First-principles data

Calculations on the Si-Cu pair (Si_Zn–Cu_Zn) in wurtzite zinc oxide (lowest-energy configuration for each charge state) with HSE06 (remark: a doubtful electronic state; it may have changed its form; not checked against measurements) yield a formation energy at -2% (001) biaxial strain relative to the unstrained crystal, charge state +2, Fermi level at the valence band maximum of 78 meV.